Simulation summary

compound, space group, case, method, remark, result
noncrystalline SiO₂ with a surface Si-CH₃ concentration of 4.1 per nm², -, "reaction Mo(CO)6 → Mo(CO)5* + CO, surface cell area 1.45 nm², p = 10 Pa", transition-state theory on optB88-vdW//r2SCAN+rVV10, r2SCAN+rVV10 missed its lab check on sticking probabilities; may include the release of crowding strain; one patch of a glass that a learned potential made; the slab may have a lower form, kB T² d ln k/dT for the reaction from the adsorbed state at 250 °C 1.28 eV; log10 of the rate constant from the adsorbed state in s⁻¹ at 250 °C 1.4; log10 of the rate constant of the reverse reaction in s⁻¹ at 250 °C 9.1; lg of the reactive collision probability at the surface at 250 °C -9.6
4H polytype of SiC (P6₃mc) with antimony substituted for 6.25% of its carbon atoms (3.0×10²¹ dopants per cm³), -, "periodic neutral impurity centers of 3m symmetry, hexagonal site with a first shell of 4 Si, pristine r2SCAN lattice vectors, non-SOC calculation", LAK on r2SCAN geometries, "not checked against measurements; another form is close in energy, and other methods may prefer it; the valence band edge is ill-defined", calculated mean energy of the second-lowest minority-spin Sb p level in the gap (above the valence band edge) 1.43 eV; calculated bottom of the second-lowest minority-spin Sb p level in the gap (above the valence band edge) 1.12 eV; calculated top of the second-lowest minority-spin Sb p level in the gap (above the valence band edge) 1.96 eV; filling of the second-lowest minority-spin Sb p level in the gap 97 %; share on Sb of the second-lowest minority-spin Sb p level in the gap 43 %
elementary step *SiH₄ → *SiH₃ + *H on the Ni/Si-terminated (010) facet of NiSi in the cell setting with b < a < c, -, -, harmonic transition-state theory on RPBE//rev-vdW-DF2, -, log10 of the rate constant of the forward reaction in s⁻¹ at 200 °C 11.8; log10 of the rate constant of the forward reaction in s⁻¹ at 300 °C 12.0; log10 of the rate constant of the forward reaction in s⁻¹ at 400 °C 12.2; log10 of the reactive sticking probability at 300 °C -2.2
3C-SiC, -, "vacant C site neighboring B incorporated on the C sublattice, ground-state structure at each charge state q", DFT-HSE06, not checked against measurements, "change in defect formation energy at -1.5% volumetric strain under hydrostatic deformation, charge state -1, Fermi level at the VBM 48 meV; change in defect formation energy at +1.5% volumetric strain under hydrostatic deformation, charge state -1, Fermi level at the VBM -59 meV; formation energy shift for q = -1 at EF = EV under -2% in-plane biaxial strain on (001), energetically preferred orientation -641 meV; formation energy shift for q = -1 at EF = EV under +2% in-plane biaxial strain on (001), energetically preferred orientation -543 meV; ΔE_form (-1% strain, uniaxial stress ∥ [110], q = -1, EF at VBM, most stable orientation) -215 meV; ΔE_form (+1% strain, uniaxial stress ∥ [110], q = -1, EF at VBM, most stable orientation) -156 meV"
CCHCHCO/Ru(0001), -, -, rev-vdW-DF2, -, "shortest interfacial C–Ru bond, adsorbate C to surface Ru 1.99 Å; shortest interfacial O–Ru bond, adsorbate O to surface Ru 2.08 Å; maximum C–C bond distance in the adsorbate 1.47 Å; internal C-H bond length of the adsorbate 1.09 Å; internal C-O bond length of the adsorbate 1.30 Å"
diffusion of the Rh vacancy along the Σ5 (310)[001] symmetric tilt grain boundary in CsCl-type RhAl, -, -, DFT-PBEsol, not checked against measurements, "ΔEm ([001]) 1.88 eV; ΔEm ([13̄0]) 4.09 eV; migration barrier along the easiest direction, referenced to bulk -1.69 eV; migration barrier in the easiest direction minus the bulk's, plus the segregation energy -1.95 eV"
amorphous phase of Si₄O₅N₂, -, "reaction Si-N + NH3 → Si-NH2 + H-N of one molecule with one Si-N bond, unreacted host alone, one representative scissile bond (1.71 Å), target Si centre bound to 4 N, leaving-group N bound to 3 Si at 113° and 129° to the scissile bond", r2SCAN+rVV10, a learned potential made the glass, Bader charge on the attacked Si atom 3.10 e; net atomic charge of the leaving N from Bader analysis -2.32 e
nitrided SiO₂/Si(001) system, -, "Si dangling bond (backed by three Si, a model of the Pb1 centre) with added H near the interface, 0.6 Å from interface 2 on the Si side", DFT-r2SCAN, one site in one model; shallow levels aren't counted; a lower structure may be missing, q for all EF within the Si band gap 0.00 e
rutile GeO2, P42/mnm, "N on O's site next to interstitial H, charge +1, spin 1/2, about Cs symmetry, nucleus: O with 3 Ge at 1.89 to 1.91 Å, 2.66 Å from the atom with the most spin, mean of 2 alike", r2SCAN on HSE06 geometries, in a test radical the isotropic part was over 25% off the all-electron value, ¹⁷O isotropic hyperfine coupling constant -7.25 MHz; electron–nuclear dipolar coupling constant T for ¹⁷O (A∥ = A_iso + 2T) -4.33 MHz
polar orthorhombic (Pca21) Hf0.5Zr0.5O2 with Ce on 6.25% of the cation sites, -, "(111) film at -1% biaxial strain, one quasi-random Hf15Zr15Ce2O64 cell, lowest unconstrained path found for polarization reversal in 32 formula units", r2SCAN+rVV10, -, V/N_cation at the transition state 33.84 Å^3; calculated band gap Eg (at the transition state) 2.6 eV
wurtzite GaN, P63mc, "interstitial W, net spin 0 μB at charge +6 and 1 μB at charge +5, in a metastable form at charge +5", DD-r2SCAN, the same atoms are lower as another defect; an unsure charge correction, charge-state transition level (6+/5+) referenced to the VBM 0.49 eV; charge-state transition level (6+/5+) under the CBM 3.20 eV
gaseous dichlorodioxotungsten (WO2Cl2), -, "W atom (bonded to 2 O and 2 Cl), isolated molecule", PBEsol ΔSCF on r2SCAN+rVV10 geometries, "its lab check passed, but lacked some of these elements; less sure for a transition metal in a compound", EB(W 4f7/2) − EB(W 4f7/2 of W bonded to 6 F in gas-phase WF₆) -3.25 eV